First-principles data

orthorhombic Y2MnFe3Al4C2 [Fmmm, orthorhombic]; PBEsol; average bond length from Fe to its 2 closest atoms: 1.923 angstrom
orthorhombic Y2Mn3FeAl4C2 [Fmmm, orthorhombic]; PBEsol; average bond length from Fe to its 2 closest atoms: 1.924 angstrom